With r2SCAN meta-GGA, we obtain for MgLuY (I4mm) (in the unit cell of MgLaY) a directionally averaged bare plasma frequency of 2.981 eV, an ω_p (basal plane) of 2.849 eV, an intraband plasma energy for polarisation parallel to the c axis of 3.230 eV, a ρ_0λ averaged over transport directions of 18.82 10⁻¹⁶ Ω m², an in-plane ρλ product of 20.49 10⁻¹⁶ Ω m² and a ρ_0λ along c of 16.18 10⁻¹⁶ Ω m².